First-principles data

Calculations on WCrO₄ [I4₁md] with r2SCAN yield a formation enthalpy of -2.27 eV/atom.